Within vdW-DF2, a (110) slab of Hf₂Nb₂Zn [I4/mmm] (4.7 Å film) is found to have a calculated band gap Eg of 0.00 eV.

Within r²SCAN+rVV10+SOC, the (11-20) surface of LaYZn2In2 [P-3m1] (9.3 Å film) is found to have a calculated band gap Eg of 0.00 eV.

Within HSE06, a (110) slab of N₅Sc₄Ti [I4/mmm] (6.6 Å film) is found to have a calculated band gap Eg of 0.00 eV.

A (010) slab of Ag₂InSSe₂ [Cc] (6.2 Å film) was studied in r2SCAN, where its calculated band gap Eg equals 0.00 eV.

Nb₂O₈Pb₃ [R3̄m] was studied in sX-LDA, where its calculated band gap Eg equals 3.89 eV. Experimentally, Nb2O8Pb3 (phase not stated) has a band gap of 2.72 eV.

Within PBEsol, Co2Pd3 [R-3m] is found to have a calculated band gap Eg of 0.00 eV.

Within HISS+SOC, a slab model of the (101̄0) surface of RhSb₂Sr₆ (about 8 Å thick (on the ordered crystal's own axes), with Ca for the outermost Sr) is found to have a calculated band gap Eg of 0.00 eV.

Within HSE06+D3, a freestanding sheet of F₂MnS₆ [C2/m] (1 layer) (remark: not the ground state) is found to have a calculated band gap Eg of 2.95 eV.

Within HSE06, zinc-blende BePo [F4̄3m] is found to have a calculated band gap Eg of 2.19 eV.

Within HSE06, a (101) slab of Br₄CoCu₂ [I4̄2m] (9.9 Å film) is found to have a calculated band gap Eg of 2.88 eV.

The (010) surface of BeZnSe2 [Pmc21] (6.6 Å film) was studied in HSE06, where its calculated band gap Eg equals 3.51 eV.

Within PBEsol, pyrite-type N₂Si is found to have a calculated band gap Eg of 5.09 eV.